With ωB97X-D3(BJ), we obtain for gaseous HCOOMe (name: methyl formate) a zero-point energy of 1.704 eV, a lowest vibrational frequency in the harmonic approximation of 153 cm⁻¹ and a highest harmonic vibrational frequency of 3194 cm⁻¹.
With PBE0-D3(BJ), we obtain for the gas-phase reaction RuCp2 → RuCp + Cp (remark: not checked against measurements) an enthalpy of bond dissociation at 298 K of 578.4 kJ/mol and a molar reaction entropy Δ_rS_m at 298 K and 1 bar of 242 J/(mol K).